DFT results

Q: What does PBEsol ΔSCF on r2SCAN+rVV10 geometries give for a surface Al atom (bonded to 5 O, and to S of the adsorbate; 0.8 Å below the adsorbate-free surface's top heavy atom) beside the adsorbed product of the step OH* + EtSH → SEt* + H2O on hydroxylated α-Al2O3(0001), with 15.3 bridging OH per nm² (coverage 0.73 per nm²) (remark: its lab check passed, but had no case like this; its calibration, in a metal, may not carry over; the product may have lower forms)?
A: The core-level Al 2p3/2 binding energy (from the vacuum level of the adsorbate-free surface, calibrated to one measured line) is 77.48 eV.